DFT results

InGaZnO4 quenched into the amorphous state at 3 K ps⁻¹, O atom (bonded to 1 In, 1 Ga and 1 Zn; 2.93 Å from the defect) at an O vacancy holding one H (charge +1; as H on metal; the missing O was bonded to 1 In, 1 Ga and 2 Zn; nearest metals Zn at 1.8 Å, In at 2.2 Å, Zn at 2.3 Å, Zn at 3.0 Å and Ga at 3.1 Å) by r2SCAN (remark: such values missed their lab check; a learned potential made the glass) => C_Q(¹⁷O) 5.55 MHz, quadrupolar asymmetry parameter η_Q 0.40